First-principles data

Within r2SCAN+rVV10, the reaction O-H* + P(NMe2)3 → O-P(NMe2)2* + HNMe2 (first ligand exchange) on hydroxylated α-Al2O3(0001) with 15.3 bridging OH per nm² (calculated in a cell of 1.37 square nanometers) (remark: charges from the smooth valence density) is found to have a Bader charge on the reacting O atom in the transition state of -1.50 e, a Bader charge on the reacting H atom in the transition state of 0.52 e, a Bader charge on the reacting P atom in the transition state of 1.86 e and a Bader charge on the reacting N atom in the transition state of -1.17 e.